When a (001) slab of ferrite (Fe) (5.7 Å thick) is calculated with r2SCAN (remark: doubtful: it includes the strain energy of another functional's geometry), the surface energy σ is 2.4 J m-2. As measured, Fe (α (bcc), Im-3m) has a mean surface energy of 2.2 J/m².